Calculated properties

| Compound | Symmetry | System | Method | Remark | Result |
|---|---|---|---|---|---|
| iron aluminum germanide (FeAl6Ge2) | P-62m, #189 | (10-10) slab, t_film = 5.8 Å | HSE12 | - | density of states within about 0.2 eV of the Fermi level 0.205 states/eV per atom |
| Nb2AgF12 | P-1 | sheet, 2 layers | r2SCAN+D3(BJ) | - | mean distance to the nearest neighbour 1.918 Å; height between the outermost atoms 16.53 Å; mean spacing of the layers 8.702 Å |
| Sr2CoZnO2Se2 | Cm, #8 | V_Se× center (next to 3 Co), 32-atom supercell | PBEsol | doubtful | net spin moment of the cell 0.257 μB; largest spin moment on one atom 1.535 μB |
| CaH2PbO2Br2 | Cm, #8 | Cl_Br center (site 2 of 2), 1 of 8 replaced | r2SCAN+rVV10 | - | substitution energy -0.27 eV |